Computed values

(100) 180° DW in polar Pca21-phase HfO2, with the tetragonal pattern kept and the polar layers shifted by half a cell
functional: r²SCAN+rVV10
l_av(Hf), domain interior: 2.143 angstrom
mean Hf bond length at the domain wall: 2.155 angstrom
mean bond length of Hf at the moving wall's transition state: 2.157 angstrom

bare monoclinic ZrO2(-111), C atom (bonded to 3 H and Si; one of 2 alike) of intact adsorbed SiMe2(NMe2)2, coverage 0.75 per nm²
functional: r²SCAN ΔSCF on r²SCAN+rVV10 geometries
remark: not checked against measurements
ΔBE(C 1s) relative to C bonded to 3 H and 1 Si in Me2Si(NMe2)2(g): 0.01 eV
initial-state C 1s binding-energy shift vs. C bound to 3 H and Si in gas-phase bis(dimethylamino)dimethylsilane: 1.21 eV
C 1s core-level shift due to final-state relaxation (reference: carbon attached to 3 H and one Si in an isolated SiMe2(NMe2)2 molecule): -1.20 eV